ZrRhNiGa [F-43m, no. 216] / r²SCAN+rVV10 / cell volume per atom: 15 Å3/atom